## Li5Ni4MnO10 (P-1)
r2SCAN+U results
manganese site moment: 2.66 Bohr magnetons